TiRu2Ag (space group Fm-3m) by SevenNet-l3i5 (machine-learned potential) => formation energy 0.06 eV/atom
Mo5TiN6 (space group P-3m1) by PBE => formation energy -0.39 eV/atom
Lu2InGaO6 (space group R3) by PBEsol => formation energy -2.65 eV/atom
cubic dimagnesium stannide by PBEsol => formation energy -0.22 eV/atom; vs experiment: formation enthalpy -76.57 kJ/mol (antifluorite, 300 K)
TiNb3Co8 (space group P-4m2) by MACE-MPA-0 (machine-learned potential) => formation energy -0.19 eV/atom
ScSi2NbO8 (space group I-4m2) by PBE (remark: doubtful: it includes the strain energy of another functional's geometry) => formation energy -2.90 eV/atom
Nb2O5 (diniobium pentoxide) (space group Cmmm) by PBE => formation energy -2.64 eV/atom; vs experiment: Nb2O5 (phase not stated): formation enthalpy -1903.3 kJ/mol
CsTeSeO6 (space group Imma) by rev-vdW-DF2 (remark: doubtful: it includes the strain energy of another functional's geometry) => formation energy -1.11 eV/atom
Ge2Sc2Te5 (space group Cm) by PBE => formation energy -0.68 eV/atom
HfGeO4 (hafnium germanate) (space group Pnc2) by PBE => formation energy -2.53 eV/atom
FeNi3 (space group Cmmm) by PBEsol => formation energy -0.03 eV/atom
Ti3Nb3Al2C4 (space group P3m1) by PBE => formation energy -0.74 eV/atom
Ga3Te2S (space group P-3m1), ordered P-3m1 structure with 17% unlike-atom pairs by PBEsol => formation energy -0.29 eV/atom
NbSi5C3Ge3 (space group P3m1) by LDA (remark: doubtful: it includes the strain energy of another functional's geometry) => formation energy 0.35 eV/atom
Ta2NbPSe10 (space group Pmm2) by SevenNet-l3i5 (machine-learned potential) => formation energy -0.28 eV/atom
MnGeO3 (manganese metagermanate) (space group R3c) by LDA (remark: doubtful: it includes the strain energy of another functional's geometry) => formation energy -1.72 eV/atom
In2PAs (space group Pmn2_1) by r2SCAN => formation energy -0.38 eV/atom
GaAlN2 (space group P3m1) by PBE (remark: doubtful: it includes the strain energy of another functional's geometry) => formation energy -0.93 eV/atom
RbCuTiN2 (space group P-4m2) by PBEsol => formation energy -0.64 eV/atom
Fe2Co3Ni3 (space group P4mm) by PBEsol => formation energy -0.04 eV/atom
YScAlN3 (space group Imm2) by PET-OMat-S (machine-learned potential) => formation energy -1.47 eV/atom
MnTe2 (space group Fd-3m) by PET-OMat-S (machine-learned potential) => formation energy -0.24 eV/atom; vs experiment: MnTe2 (Pa-3): formation enthalpy -125.6 kJ/mol
MnCoAl2 (space group P4/mmm) by MACE-MPA-0 (machine-learned potential) => formation energy -0.46 eV/atom
Sn4S5Se2Te (space group Cm) by PET-OMat-S (machine-learned potential) => formation energy -0.33 eV/atom